DFT results

orthorhombic GaTaO4 (space group Pnc2) by r²SCAN → conduction-band effective mass 1.40 m_0